AlN in P6<sub>3</sub>mc, #186, B4 structure, tensile axis ∥ [2-1-10], uniaxial stress state; RPBE; Cauchy stress at 15% tensile strain: 31.8 GPa; Cauchy stress at 17.5% tensile strain: 34.2 GPa; Cauchy stress at 18.4% tensile strain: 34.5 GPa; Cauchy stress at 18.8% tensile strain: 34.5 GPa; Cauchy stress at 19.4% tensile strain: 33.9 GPa
H<sub>2</sub>O + SiH(SiH<sub>3</sub>)<sub>3</sub> reaction yielding SiH(OH)(SiH<sub>3</sub>)<sub>2</sub> + SiH<sub>4</sub> in water, 1 M in pure H2O, no dissociation, no explicit solvent waters; PBE0-D3(BJ)/SMD//B3LYP-D4 (remark: checked against only a few measurements); ΔG of reaction (25 °C): -39.5 kJ/mol
amorphous indium gallium zinc oxide with an atomic ratio of In:Ga:Zn = 1:2:1, O atom (bonded to 3 Ga; 3.87 Å from the defect) at an O vacancy (charge +2; the missing O was bonded to 3 In; nearest metals In at 2.3 Å, In at 2.5 Å, In at 2.7 Å, Ga at 3.3 Å and Ga at 3.9 Å); r²SCAN (remark: such values missed their lab check; a learned potential made the glass); electric quadrupole coupling constant C_Q of the O-17 nucleus: 5.78 MHz; asymmetry parameter η of the electric field gradient tensor: 0.34
layer of (001)-oriented m-HfO<sub>2</sub> with an amorphous SiO<sub>2</sub> underlayer, Hf atom (bonded to 8 O at 2.02 to 2.52 Å; 2.3 Å from the defect's centre; 1.1 Å into the monoclinic HfO2 from the interface) at an O vacancy (charge +2; 1.8 Å into the monoclinic HfO2 from the interface) in a stack; PBEsol ΔSCF on HSE06 geometries (remark: atoms' shifts narrowly missed their lab check; one small model of the interface; atoms move off their sites; the frozen core made Hf's shifts 21% too large in test molecules); Hf 4f core-level shift relative to the mean binding energy inside the defect-free monoclinic HfO<sub>2</sub>: 1.44 eV; frozen-orbital (initial-state) contribution to the Hf 4f BE shift relative to the mean line of the defect-free monoclinic HfO<sub>2</sub> interior: 1.40 eV; core-hole screening contribution to the Hf 4f binding energy shift, referenced to the average over interior sites of defect-free m-HfO<sub>2</sub>: 0.04 eV
the reaction HF* → F* + H* on Al/Co-terminated CoAl(110); rev-vdW-DF2; F-H separation at the saddle point for the dissociating bond: 1.13 Å; ν‡ (magnitude of the imaginary frequency, fixed slab): 585 1/cm; net atomic Bader charges summed over the adsorbate in the transition state: -0.44 e; zero-point energy correction to the forward activation energy: -0.12 eV
β-Ga<sub>2</sub>O<sub>3</sub>, Mg-for-Ga substitution paired with a vacancy on the O sublattice, lowest-energy configuration for each charge state; r²SCAN (remark: not checked against measurements); relaxation volume for q = -1, E<sub>F</sub> at the VBM: -0.3 Å³; ΔV<sub>rel</sub> (q = -1, E<sub>F</sub> = E<sub>C</sub>): -7.6 Å³; sensitivity of the defect formation energy to biaxial tensile strain in the (001) plane, charge state -1, electron chemical potential at the VBM: 50 meV/%; dE_f/dε (uniaxial stress ∥ [100], tensile ε > 0, q = -1, E<sub>F</sub> = E<sub>VBM</sub>): -44 meV/%
(0001) face of beta-Si<sub>3</sub>N<sub>4</sub> carrying 6.0 NH<sub>2</sub> and 6.0 NH groups per square nanometer, etch step (*N)2(*NH)SiH + HF(g) → (*N)2SiHF···*NH2 (HF adding across the Si-N back bond (to *NH)), cell area 1.50 nm²; HSE06-D3(BJ)//r2SCAN+rVV10; calculated band gap of the thin slab before the reaction step, including surface states: 4.23 eV; E<sub>HOMO</sub> (slab, before reaction, vs. vacuum): -4.96 eV; slab LUMO energy vs. vacuum before the reaction step: -0.73 eV; calculated thin-slab energy gap at the reaction saddle point, taking surface states into account: 4.65 eV; calculated HOMO–LUMO gap of the thin slab with the reaction products adsorbed, including surface states: 4.39 eV
the gas-phase reaction Rh(acac)(cod) → Rh(CH3)(cod) + CH3C(O)CHCO, acac: acetylacetonate, cod: 1,5-cyclooctadiene; CCSD(T)//PBE0-D3(BJ) (remark: not checked against measurements); heat of reaction, ΔH, at 298 K: 308.9 kJ/mol
diffusion of the Al self-interstitial along the coincidence interface of Al-terminated θ-CuAl2(001) with O-terminated α-quartz SiO2(0001), 3:5 surface unit cells, twist angle 15°, in-plane strain in SiO<sub>2</sub> of 3.5% and -0.4%; GGA-PBEsol (remark: the same calculation in r2SCAN missed its lab check; an idealized interface; may depend on the cell's width); activation energy for migration along [010]: 1.00 eV; activation energy for migration along [-100]: 1.00 eV
a-Al<sub>2</sub>O<sub>3</sub> slab with 7.2 surface OH per nm², reaction C2H3O2* + H2O → AcOH + OH* at a full inhibitor layer of acetic acid (bound by AcOH + OH* → C2H3O2* + H2O; 5.4 per nm²), in-plane cell area 1.11 nm², pressure of the gas 10 Pa; transition-state theory on r2SCAN+rVV10 (remark: this method missed its lab check on layers' densities and losses; a higher saddle may lie on the way; one patch of a glass that a learned potential made; the loss may only thin the layer; the slab has a lower form; the top comes before the co-reactant splits; with estimated vibrations); log10 of the site-normalised net rate (s⁻¹) at 150 °C, parallel reactions not considered: -7.2; log10 of the site-normalised net rate (s⁻¹) at 250 °C, parallel reactions not considered: -4.6; log10 of the site-normalised net rate (s⁻¹) at 350 °C, parallel reactions not considered: -3.3; log10 of the site-normalised net rate (s⁻¹) at 450 °C, parallel reactions not considered: -2.7
the gas-phase reaction CH3C(O)OH + Si(O)(OSiH3)3 → CH2C(O)OH + Si(OH)(OSiH3)3, second reactant: a molecular model of a non-bridging oxygen, which is an Si-O radical; surface modeled: silica; transition-state theory with Eckart tunneling on PW6B95-D3(BJ)//ωB97X-D3(BJ) (remark: not checked against measurements; overstated, as the saddle lies below the reactants); log10 of the high-pressure-limit rate constant (cm³ molecule⁻¹ s⁻¹) at 100 °C: -14.7; log10 of the high-pressure-limit rate constant (cm³ molecule⁻¹ s⁻¹) at 200 °C: -15.1; log10 of the high-pressure-limit rate constant (cm³ molecule⁻¹ s⁻¹) at 300 °C: -15.3; log10 of the high-pressure-limit rate constant (cm³ molecule⁻¹ s⁻¹) at 400 °C: -15.4
Nb in Im-3m, free-standing 0.65 nm diameter [100] nanowire, 6 atoms per repeat; r²SCAN (remark: not checked against measurements; magnetic here, unlike the bulk, perhaps spuriously); E − E<sub>bulk</sub> per atom at 0 K: 1.615 eV/atom; effective surface energy γ<sub>eff</sub> at 0 K (excess energy per nominal area): 2.29 J/m^2
Hf(NEtMe)4 adsorbed on α-quartz SiO2(0001) with 9.7 geminal silanols per nm², undissociated, 0.70 molecules/nm²; HSE06-D3//r2SCAN+rVV10 (remark: the same calculation in r2SCAN+rVV10 missed its lab check; at best metastable, as a reacted form is lower in r2SCAN+rVV10); adsorption energy, negative when adsorption is favourable: -0.80 eV
interstitial H in non-crystalline In-Zn oxide of metal ratio In:Zn = 1:2, S5 (156-atom structural model); HISS (remark: a learned potential made the glass; the activation energy is too high, to judge by measurements); activation energy for long-range migration out of the deepest trap site, charge +1: 1.44 eV
wurtzite GaN doped with 16.7% Y on the cation sites, (0001) film, -3% epitaxial strain, one Ga<sub>40</sub>Y<sub>8</sub>N<sub>48</sub> SQS supercell; r2SCAN+rVV10; average QTAIM atomic charge of Ga: 1.65 e; average QTAIM atomic charge of Y: 1.98 e; average QTAIM atomic charge of N: -1.70 e
one Mo atom on free-standing pristine monolayer 1H-TaS2; r2SCAN+rVV10 on rev-vdW-DF2 geometries (remark: this method missed its lab check; noisy, as this method makes the sheet falsely magnetic); adsorption energy at the most stable site, relative to the isolated atom (positive = bound): 3.91 eV; transition-state energy for penetration relative to the free atom: -1.40 eV